Computed values

compound & space group & theory & remark & energy relative to the composition-weighted average of Sn$_2$Si$_3$Ge$_5$ and Pb$_2$Si$_3$Ge$_5$ in their Cm forms [meV per atom] \\
\hline
monoclinic SnPbSi$_3$Ge$_5$ & #8 & WC & doubtful: it includes the strain energy of another functional's geometry & 1.494 \\